Relaxed structures from a DFT study of Cr on Ga's site at the Ga core of the Lomer edge dislocation in GaAs (F-43m)

They can include metastable forms and reference structures, such as a clean host or a free molecule. Learned potentials proposed many of the starting structures, and made any amorphous part.

The defect in the dipole's cell (As280CrGa279, charge +1, net moment 2 μB), relaxed in r2SCAN:
560
Lattice="19.9079 -20.1493 -2.0116 19.9108 20.1493 1.9971 0 0 16.0337" pbc="T T T"
Ga 19.948 -18.004 -0.008
As 22.044 -16.566 -0.009
As 18.072 -16.512 -0.008
Ga 20.441 -12.251 -0.008
Ga 24.433 -12.285 -0.01
Ga 16.546 -12.142 -0.006
Ga 12.632 -11.981 -0.005
As 26.512 -10.885 -0.01
As 18.532 -10.755 -0.006
As 22.454 -10.815 -0.009
As 10.615 -10.677 -0.005
As 14.636 -10.678 -0.006
Ga 8.623 -6.67 -0.011
Ga 12.607 -6.67 -0.011
Ga 16.507 -6.568 -0.005
Ga 20.372 -6.478 -0.009
Ga 24.38 -6.47 -0.01
Ga 28.469 -6.379 -0.011
Ga 32.582 -6.379 -0.012
As 10.615 -5.327 0.01
As 6.721 -5.224 0.003
As 14.51 -5.225 0.001
As 18.357 -5.037 -0.007
As 22.319 -5.027 -0.008
As 26.357 -4.975 -0.01
As 34.693 -4.976 -0.012
As 30.525 -4.855 -0.011
Ga 9.402 -1.224 0.031
Ga 11.828 -1.224 0.033
Ga 5.544 -0.824 0.003
Ga 15.686 -0.824 -0.001
Ga 1.537 -0.743 0
Ga 19.694 -0.743 -0.007
Ga 23.729 -0.699 -0.009
Ga 37.322 -0.699 -0.014
Ga 27.82 -0.622 -0.01
Ga 33.231 -0.621 -0.012
As 19.551 -19.403 1.997
Ga 18.291 -15.096 1.997
Ga 22.258 -15.143 1.995
As 20.328 -13.674 1.996
As 24.348 -13.741 1.993
As 16.475 -13.518 1.998
Ga 18.533 -9.363 1.998
Ga 22.457 -9.369 1.995
Ga 26.501 -9.395 1.994
Ga 10.615 -9.335 1.997
Ga 14.627 -9.328 1.993
As 8.613 -8.01 1.996
As 12.617 -8.011 1.996
As 16.58 -7.933 1.999
As 20.472 -7.901 1.996
As 24.465 -7.93 1.994
As 28.512 -7.876 1.994
Ga 10.616 -4.012 2.046
Ga 6.832 -3.861 2.007
Ga 14.399 -3.862 2.005
Ga 18.168 -3.627 1.999
Ga 22.134 -3.597 1.996
Ga 26.223 -3.52 1.994
Ga 34.828 -3.521 1.992
Ga 30.526 -3.361 1.993
As 8.784 -2.512 2.012
As 12.447 -2.513 2.013
As 5.112 -2.213 2.006
As 16.119 -2.213 2.001
As 20.052 -2.147 1.997
As 24.061 -2.117 1.996
As 36.989 -2.117 1.991
As 28.224 -2.023 1.994
As 32.827 -2.024 1.992
Ga 8.188 1.908 2.004
Ga 13.043 1.909 2.002
Ga 4.053 2.097 2.003
Ga 17.179 2.097 1.997
Ga 21.192 2.146 1.996
Ga 25.129 2.205 1.996
Ga 35.922 2.205 1.99
Ga 28.792 2.682 1.994
Ga 32.258 2.68 1.993
As 10.615 3.106 2
As 6.243 3.463 1.998
As 14.988 3.462 1.995
As 19.096 3.583 1.996
As 23.068 3.637 1.996
As 26.769 3.933 1.994
As 34.281 3.932 1.992
As 30.525 4.278 1.993
Ga 8.601 7.719 2.001
Ga 12.632 7.719 2
Ga 16.708 7.863 1.998
Ga 20.7 7.898 1.996
Ga 24.595 8.008 1.994
Ga 28.509 8.168 1.993
As 10.617 9.243 2
As 14.629 9.264 1.999
As 18.687 9.334 1.998
As 22.609 9.395 1.995
As 26.504 9.472 1.993
Ga 24.635 13.582 1.995
Ga 16.763 13.679 1.998
Ga 20.769 13.671 1.996
As 18.823 15.122 1.997
As 22.784 15.112 1.997
Ga 19.947 -18.002 4.002
As 22.042 -16.565 4
As 18.07 -16.509 4.002
Ga 20.441 -12.251 4.001
Ga 24.434 -12.287 3.999
Ga 16.544 -12.139 4
Ga 12.631 -11.978 4.002
As 26.512 -10.886 3.998
As 18.532 -10.755 4.002
As 22.455 -10.815 3.999
As 10.615 -10.672 4.004
As 14.635 -10.673 3.999
Ga 8.625 -6.675 4.006
Ga 12.605 -6.675 4.005
Ga 16.504 -6.565 4.003
Ga 20.373 -6.478 4.001
Ga 24.381 -6.47 3.999
Ga 28.469 -6.379 3.998
Ga 32.581 -6.379 3.997
As 10.615 -5.373 4.018
As 6.722 -5.224 4.007
As 14.508 -5.225 4.005
As 18.36 -5.039 4.002
As 22.321 -5.028 4
As 26.358 -4.976 3.998
As 34.692 -4.976 3.996
As 30.525 -4.855 3.997
Ga 9.398 -1.226 4.015
Ga 11.834 -1.227 4.015
Ga 5.546 -0.82 4.01
Ga 15.684 -0.82 4.005
Ga 1.535 -0.742 4.009
Ga 19.696 -0.742 4.002
Ga 23.731 -0.699 4
Ga 37.32 -0.698 3.995
Ga 27.82 -0.621 3.998
Ga 33.231 -0.621 3.997
As 7.744 0.531 4.008
As 13.486 0.532 4.005
As 3.672 0.696 4.008
As 17.558 0.697 4.002
As 21.589 0.746 4.001
As 25.624 0.818 4
As 35.427 0.819 3.995
As 29.281 1.345 3.998
As 31.768 1.344 3.997
Ga 10.616 4.636 4.005
Ga 6.405 4.909 4.005
Ga 14.827 4.908 4.002
Ga 18.883 5.007 4.001
Ga 22.85 5.054 4
Ga 26.679 5.305 3.998
Ga 34.372 5.305 3.996
Ga 30.526 5.577 3.997
As 8.582 6.213 4.004
As 12.65 6.213 4.003
As 16.792 6.408 4.001
As 20.812 6.475 4.001
As 24.665 6.632 3.998
As 28.516 6.837 3.998
As 32.535 6.837 3.997
Ga 10.617 10.748 4.005
Ga 14.641 10.754 4.003
Ga 18.685 10.779 4.002
Ga 22.608 10.787 3.999
Ga 26.514 10.821 3.992
As 16.677 12.219 4.003
As 20.669 12.248 4.001
As 24.562 12.217 4
As 12.63 12.273 4.004
Ga 22.973 16.522 4.003
Ga 19.008 16.553 4.002
As 21.089 18.002 4.001
As 19.551 -19.403 6.006
Ga 18.289 -15.093 6.006
Ga 22.257 -15.142 6.005
As 20.328 -13.673 6.005
As 24.347 -13.74 6.005
As 16.473 -13.514 6.007
Ga 18.534 -9.362 6.006
Ga 22.458 -9.37 6.003
Ga 26.502 -9.395 6.003
Ga 10.615 -9.331 6.008
Ga 14.631 -9.333 6.007
As 8.604 -8.019 6.009
As 12.625 -8.019 6.008
As 16.581 -7.933 6.007
As 20.474 -7.902 6.005
As 24.466 -7.93 6.003
As 28.512 -7.876 6.002
Ga 10.615 -4.021 6.009
Ga 6.838 -3.86 6.009
Ga 14.393 -3.861 6.008
Ga 18.167 -3.626 6.005
Ga 22.135 -3.597 6.004
Ga 26.223 -3.52 6.002
Ga 34.828 -3.521 6
Ga 30.526 -3.362 6.001
As 8.788 -2.513 6.008
As 12.442 -2.514 6.009
As 5.114 -2.214 6.011
As 16.116 -2.214 6.006
As 20.053 -2.148 6.005
As 24.061 -2.117 6.004
As 36.989 -2.117 5.999
As 28.225 -2.023 6.002
As 32.826 -2.024 6.001
Ga 8.184 1.918 6.01
Ga 13.047 1.918 6.008
Ga 4.051 2.1 6.012
Ga 17.181 2.1 6.005
Ga 21.194 2.147 6.005
Ga 25.13 2.206 6.004
Ga 35.921 2.207 5.999
Ga 28.792 2.683 6.002
Ga 32.258 2.681 6.001
As 10.616 3.108 6.009
As 6.239 3.468 6.01
As 14.992 3.468 6.008
As 19.098 3.585 6.006
As 23.07 3.639 6.005
As 26.77 3.934 6.003
As 34.28 3.934 6.001
As 30.525 4.279 6.002
Ga 8.601 7.719 6.009
Ga 12.632 7.718 6.008
Ga 16.707 7.861 6.007
Ga 20.701 7.898 6.005
Ga 24.597 8.011 6.001
Ga 28.51 8.171 6.001
As 10.616 9.242 6.009
As 14.629 9.263 6.007
As 18.686 9.333 6.006
As 22.609 9.395 6.004
As 26.506 9.477 5.999
Ga 24.637 13.585 6.004
Ga 16.762 13.679 6.007
Ga 20.768 13.671 6.006
As 18.82 15.121 6.006
As 22.781 15.11 6.006
Ga 19.948 -18.003 8.01
As 22.043 -16.566 8.009
As 18.071 -16.51 8.009
Ga 20.44 -12.25 8.01
Ga 24.433 -12.285 8.008
Ga 16.543 -12.138 8.014
Ga 12.631 -11.978 8.013
As 26.511 -10.885 8.007
As 18.532 -10.754 8.011
As 22.454 -10.814 8.008
As 10.615 -10.672 8.013
As 14.634 -10.672 8.016
Ga 8.625 -6.676 8.012
Ga 12.605 -6.675 8.011
Ga 16.504 -6.565 8.01
Ga 20.373 -6.478 8.008
Ga 24.381 -6.47 8.007
Ga 28.469 -6.379 8.006
Ga 32.581 -6.379 8.005
As 10.615 -5.374 7.999
As 6.722 -5.224 8.011
As 14.508 -5.224 8.01
As 18.36 -5.039 8.009
As 22.321 -5.028 8.008
As 26.358 -4.976 8.007
As 34.692 -4.976 8.004
As 30.525 -4.855 8.006
Ga 9.398 -1.226 8.002
Ga 11.833 -1.227 8.003
Ga 5.546 -0.82 8.013
Ga 15.684 -0.82 8.008
Ga 1.535 -0.742 8.016
Ga 19.696 -0.742 8.009
Ga 23.731 -0.699 8.008
Ga 37.32 -0.699 8.003
Ga 27.82 -0.621 8.007
Ga 33.231 -0.621 8.005
As 7.744 0.532 8.012
As 13.486 0.532 8.009
As 3.673 0.696 8.016
As 17.558 0.696 8.009
As 21.589 0.746 8.009
As 25.624 0.818 8.009
As 35.427 0.819 8.003
As 29.281 1.345 8.006
As 31.768 1.344 8.005
Ga 10.616 4.636 8.013
Ga 6.405 4.909 8.016
Ga 14.827 4.908 8.013
Ga 18.884 5.007 8.01
Ga 22.852 5.057 8.009
Ga 26.679 5.307 8.007
Ga 34.371 5.307 8.005
Ga 30.526 5.579 8.006
As 8.582 6.213 8.014
As 12.65 6.213 8.013
As 16.793 6.408 8.013
As 20.813 6.476 8.01
As 24.667 6.637 8.007
As 28.516 6.84 8.007
As 32.535 6.84 8.005
Ga 10.617 10.747 8.013
Ga 14.64 10.754 8.012
Ga 18.684 10.779 8.011
Ga 22.607 10.788 8.008
Ga 26.511 10.815 8.007
As 16.676 12.218 8.011
As 20.667 12.247 8.009
As 24.561 12.216 8.007
As 12.63 12.273 8.012
Ga 22.974 16.523 8.009
Ga 19.007 16.552 8.01
As 21.089 18.002 8.009
As 19.552 -19.404 10.014
Ga 18.291 -15.095 10.014
Ga 22.258 -15.142 10.013
As 20.328 -13.673 10.013
As 24.347 -13.74 10.012
As 16.474 -13.518 10.016
Ga 18.533 -9.362 10.015
Ga 22.457 -9.368 10.012
Ga 26.501 -9.394 10.011
Ga 10.615 -9.335 10.02
Ga 14.627 -9.328 10.022
As 8.613 -8.01 10.021
As 12.617 -8.01 10.021
As 16.579 -7.933 10.015
As 20.472 -7.9 10.014
As 24.465 -7.93 10.012
As 28.512 -7.876 10.01
Ga 10.616 -4.012 9.972
Ga 6.832 -3.861 10.012
Ga 14.399 -3.862 10.011
Ga 18.169 -3.627 10.012
Ga 22.135 -3.597 10.012
Ga 26.223 -3.52 10.011
Ga 34.828 -3.521 10.009
Ga 30.526 -3.362 10.009
As 8.784 -2.512 10.005
As 12.447 -2.513 10.005
As 5.112 -2.213 10.016
As 16.119 -2.213 10.011
As 20.053 -2.147 10.013
As 24.061 -2.117 10.012
As 36.989 -2.117 10.007
As 28.224 -2.023 10.011
As 32.827 -2.024 10.009
Ga 8.187 1.909 10.015
Ga 13.044 1.909 10.013
Ga 4.053 2.097 10.021
Ga 17.179 2.097 10.014
Ga 21.193 2.147 10.013
Ga 25.129 2.206 10.013
Ga 35.922 2.206 10.007
Ga 28.792 2.683 10.01
Ga 32.258 2.681 10.009
As 10.615 3.106 10.018
As 6.243 3.463 10.022
As 14.989 3.462 10.019
As 19.096 3.583 10.015
As 23.069 3.639 10.013
As 26.769 3.934 10.011
As 34.28 3.933 10.009
As 30.525 4.279 10.009
Ga 8.601 7.72 10.018
Ga 12.632 7.719 10.017
Ga 16.708 7.864 10.016
Ga 20.701 7.899 10.014
Ga 24.597 8.011 10.014
Ga 28.51 8.171 10.012
As 10.617 9.243 10.017
As 14.629 9.264 10.016
As 18.687 9.334 10.015
As 22.609 9.396 10.012
As 26.506 9.477 10.015
Ga 24.638 13.585 10.011
Ga 16.762 13.679 10.015
Ga 20.768 13.671 10.013
As 18.82 15.121 10.014
As 22.781 15.11 10.012
Ga 19.948 -18.003 12.018
As 22.043 -16.565 12.017
As 18.072 -16.511 12.018
Ga 20.441 -12.251 12.018
Ga 24.433 -12.285 12.016
Ga 16.546 -12.142 12.02
Ga 12.632 -11.981 12.021
As 26.512 -10.885 12.015
As 18.532 -10.755 12.019
As 22.454 -10.814 12.016
As 10.615 -10.676 12.022
As 14.636 -10.678 12.021
Ga 8.623 -6.67 12.028
Ga 12.607 -6.67 12.027
Ga 16.507 -6.568 12.019
Ga 20.372 -6.478 12.018
Ga 24.379 -6.469 12.016
Ga 28.469 -6.378 12.015
Ga 32.582 -6.379 12.014
As 10.615 -5.327 12.008
As 6.72 -5.224 12.016
As 14.51 -5.225 12.014
As 18.357 -5.037 12.018
As 22.319 -5.027 12.017
As 26.357 -4.975 12.015
As 34.693 -4.976 12.013
As 30.525 -4.855 12.014
Ga 9.402 -1.224 11.985
Ga 11.828 -1.223 11.985
Ga 5.544 -0.824 12.018
Ga 15.687 -0.824 12.014
Ga 1.537 -0.743 12.024
Ga 19.695 -0.743 12.017
Ga 23.729 -0.699 12.016
Ga 37.322 -0.699 12.011
Ga 27.82 -0.621 12.015
Ga 33.231 -0.621 12.013
As 7.737 0.524 12.028
As 13.494 0.524 12.025
As 3.674 0.694 12.026
As 17.557 0.694 12.02
As 21.587 0.745 12.017
As 25.623 0.817 12.017
As 35.428 0.818 12.011
As 29.281 1.345 12.014
As 31.768 1.344 12.013
Ga 10.616 4.636 12.021
Ga 6.405 4.91 12.024
Ga 14.828 4.91 12.021
Ga 18.883 5.008 12.018
Ga 22.85 5.054 12.017
Ga 26.679 5.306 12.015
Ga 34.372 5.305 12.013
Ga 30.526 5.577 12.014
As 8.582 6.213 12.022
As 12.65 6.213 12.021
As 16.793 6.409 12.02
As 20.813 6.476 12.018
As 24.665 6.632 12.016
As 28.516 6.837 12.015
As 32.535 6.837 12.013
Ga 10.617 10.748 12.022
Ga 14.641 10.755 12.02
Ga 18.685 10.78 12.019
Ga 22.608 10.788 12.017
Ga 26.514 10.821 12.022
As 16.677 12.219 12.02
As 20.669 12.249 12.018
As 24.562 12.217 12.015
As 12.63 12.273 12.021
Ga 22.973 16.522 12.016
Ga 19.008 16.552 12.018
As 21.089 18.002 12.017
As 19.553 -19.404 14.022
Ga 18.291 -15.096 14.022
Ga 22.258 -15.142 14.021
As 20.328 -13.674 14.021
As 24.347 -13.74 14.02
As 16.475 -13.518 14.024
Ga 18.534 -9.363 14.023
Ga 22.457 -9.369 14.02
Ga 26.501 -9.394 14.019
Ga 10.615 -9.337 14.025
Ga 14.63 -9.333 14.024
As 8.609 -8.016 14.026
As 12.621 -8.016 14.025
As 16.58 -7.934 14.024
As 20.472 -7.901 14.022
As 24.465 -7.93 14.02
As 28.512 -7.876 14.019
Cr 10.617 -4.081 14.025
Ga 6.865 -3.884 14.026
Ga 14.365 -3.885 14.025
Ga 18.143 -3.629 14.022
Ga 22.123 -3.597 14.021
Ga 26.219 -3.521 14.019
Ga 34.832 -3.521 14.017
Ga 30.526 -3.363 14.018
As 8.857 -2.543 14.025
As 12.375 -2.542 14.025
As 5.154 -2.216 14.028
As 16.076 -2.216 14.023
As 20.032 -2.149 14.022
As 24.053 -2.118 14.021
As 36.997 -2.118 14.016
As 28.222 -2.024 14.019
As 32.829 -2.024 14.017
Ga 8.186 1.912 14.027
Ga 13.045 1.913 14.024
Ga 4.052 2.099 14.029
Ga 17.18 2.099 14.022
Ga 21.192 2.146 14.021
Ga 25.129 2.205 14.021
Ga 35.922 2.205 14.015
Ga 28.792 2.682 14.019
Ga 32.258 2.68 14.018
As 10.616 3.105 14.026
As 6.242 3.465 14.027
As 14.99 3.465 14.024
As 19.097 3.584 14.022
As 23.068 3.638 14.021
As 26.769 3.933 14.019
As 34.281 3.932 14.017
As 30.525 4.278 14.018
Ga 8.601 7.72 14.026
Ga 12.632 7.719 14.025
Ga 16.708 7.864 14.024
Ga 20.7 7.898 14.022
Ga 24.595 8.008 14.02
Ga 28.509 8.168 14.02
As 10.617 9.243 14.026
As 14.629 9.264 14.024
As 18.687 9.334 14.023
As 22.608 9.395 14.021
As 26.504 9.471 14.021
Ga 24.634 13.581 14.019
Ga 16.763 13.679 14.024
Ga 20.769 13.671 14.023
As 18.823 15.122 14.023
As 22.784 15.112 14.021
As 7.737 0.524 16.026
As 13.493 0.524 16.023
As 3.674 0.694 16.031
As 17.557 0.694 16.025
As 21.587 0.745 16.025
As 25.623 0.817 16.025
As 35.428 0.818 16.019
As 29.281 1.344 16.023
As 31.768 1.343 16.022
Ga 10.616 4.636 16.03
Ga 6.405 4.91 16.031
Ga 14.828 4.91 16.028
Ga 18.883 5.007 16.027
Ga 22.85 5.053 16.026
Ga 26.678 5.304 16.023
Ga 34.372 5.304 16.021
Ga 30.526 5.576 16.022
As 8.582 6.213 16.03
As 12.65 6.213 16.029
As 16.793 6.409 16.027
As 20.812 6.476 16.026
As 24.665 6.631 16.024
As 28.516 6.835 16.023
As 32.536 6.836 16.022
Ga 10.617 10.748 16.03
Ga 14.641 10.755 16.029
Ga 18.684 10.779 16.028
Ga 22.608 10.787 16.025
Ga 26.511 10.816 16.024
As 16.677 12.219 16.028
As 20.669 12.248 16.026
As 24.561 12.216 16.024
As 12.63 12.273 16.029
Ga 22.997 16.519 16.026
Ga 19.019 16.552 16.027
As 21.109 18 16.026
